Calculated properties

| formula | method | remark | result |
|---|---|---|---|
| In substituting for Se in free-standing monolayer 2H-MoSe₂ | rev-vdW-DF2 | not checked against measurements | charge-neutral formation energy, solid In and solid Se references 2.72 eV |
| elementary step SiH₂N(CH₃)₂* + * → N(CH₃)₂* + SiH₂* on tetragonal MoSi₂(112) with Si termination | RPBE//rev-vdW-DF2 | - | reaction barrier measured from the adsorbed reactant 0.33 eV |